First-principles data

Task: estimate the PBEsol+DMFT result for titanium tin selenide (TiSn2Se6) (R-3, no. 148).
Answer: largest persistent d-electron local moment in the paramagnet 0.107 μB, highest instantaneous on-site magnetic moment of the d electrons 1.433 μB and QP mass enhancement 1.058

Q: What does r²SCAN give for the Sc-Au-Ag compound ScAuAg (I4mm, no. 107) (+1% uniaxial strain along [110])?
A: The density of states N(E) averaged over approximately EF ± 0.2 eV is 0.353 states/eV per atom, the mean Fermi speed is 5.726 10⁵ m/s, the strain energy per atom is 0.958 meV/atom and the uniaxial normal stress (compression negative) is 1.758 GPa.